First-principles data

Calculations on the (21-30) surface plane of Gd3WO6(BO3) in P63 with r2SCAN yield a surface energy γ of 1.12 J m⁻². Calculations on LiMn2Al8 in Cm with r2SCAN yield a compression modulus of 85 GPa. Calculations on the (001) surface plane of Zr4Zn2O in C2/m with PBEsol yield a surface energy γ of 1.82 J m⁻². Calculations on the (101) surface of Li2CaSiO4 in I-42m with r2SCAN yield a surface energy γ of 1.17 J m⁻².